{"compound": "underdense amorphous InGaZnO4 of density 4.75 g/cm³", "system": "O atom (bonded to 1 In and 2 Ga; 3.30 Å from the defect) at interstitial H (charge -1; as H on metal; nearest metals In at 1.8 Å, Ga at 2.8 Å, In at 3.1 Å, In at 3.1 Å and Zn at 3.2 Å)", "method": "HSE06 on r²SCAN geometries", "remark": "such values missed their lab check; a learned potential made the glass; usually not the lowest form at this charge", "C_Q(¹⁷O) [MHz]": 5.26}